Computed values

Task: estimate the r²SCAN+rVV10 result for monoclinic AuF (P21/m, no. 11) (temp. 300 K).
Answer: lattice thermal conductivity (a) 2.3 W/(m K), lattice thermal conductivity (b) 26 W/(m K) and lattice thermal conductivity (c) 3.6 W/(m K)

Q: What does r²SCAN+U give for tetragonal MnOF (P41212, no. 92) (temp. 300 K)?
A: The lattice thermal conductivity (a) is 10 W/(m K), the lattice thermal conductivity (b) is 10 W/(m K) and the lattice thermal conductivity (c) is 15 W/(m K).

Q: What does r²SCAN+rVV10 give for monoclinic ThTe2I2 (C2/m, no. 12) (temp. 300 K)?
A: The lattice thermal conductivity is 0.82 W/(m K), the isotopically pure lattice thermal conductivity is 0.83 W/(m K), the lattice thermal conductivity in 100 nm grains is 0.59 W/(m K), the lattice thermal diffusivity is 0.81 mm²/s, the isochoric heat capacity is 1.01 MJ/(m³ K) and the heat capacity weighted anharmonic linewidth percent of frequency is 2.2.

Task: estimate the r²SCAN+U result for NiWO4 (C2/m) (at 600 K).
Answer: lattice thermal conductivity (a) 3.1 W/(m K), lattice thermal conductivity (b) 2.7 W/(m K) and lattice thermal conductivity (c) 2.9 W/(m K)